{"formula": "As2Se3", "sg": "C2/m, #12", "case": "Ta atom occupying an As lattice site, on the 4i site with 6 Se neighbours at a mean 2.68 Å", "xc": "r²SCAN+rVV10", "remark": "this charge state isn't settled", "nearest-neighbour Ta–Se distance, charge state +2 [Å]": 2.46, "off-centre displacement of the Ta atom at charge +2 [Å]": 0.04, "nearest-neighbour Ta–Se distance, charge state 0 [Å]": 2.43, "off-centre displacement of the Ta atom at charge 0 [Å]": 0.19, "nearest-neighbour Ta–Se distance, charge state -2 [Å]": 2.58, "off-centre displacement of the Ta atom at charge -2 [Å]": 0.60}